Simulation summary

We ran HSE06 on Ge5Si2Sn in I-4, no. 82 and found that its calculated smallest direct band-gap energy E_g,dir is 0.98 eV, its calculated E_g (with SOC) is 0.67 eV, its ρ is 4.78 g cm⁻³ and its formation energy with respect to competing phases is 37 meV/atom. We ran HSE06 on LiScZrSn2Ta2O13 in P21 and found that its formation energy from the elements is -2.68 eV per atom. When YCu2ScS4 in Pm is calculated with r2SCAN, the formation energy from the elements is -1.54 eV per atom. When hexagonal zinc telluride in P6_3mc, no. 186 is calculated with r²SCAN+rVV10, the ρ is 5.67 g cm⁻³, the formation energy with respect to competing phases is 6 meV/atom and the cohesion energy is 2.60 eV per atom. In experiments on ZnTe (F-43m), the cohesive energy is 2.28 eV per atom (printed per chemical bond, four bonds per atom pair). In experiments on ZnTe (cubic, F-43m), the density is 5.72 g/cm³ (298 K).